{"formula": "Co1 Ni1 Si2", "sg": "P4/mmm", "xc": "PBEsol", "average volume per atom [A^3/atom]": 11}
{"formula": "Ga2 Se1 Te1", "sg": "P3m1", "xc": "MACE-MPA-0+D3(BJ) (machine-learned potential)", "average volume per atom [A^3/atom]": 27}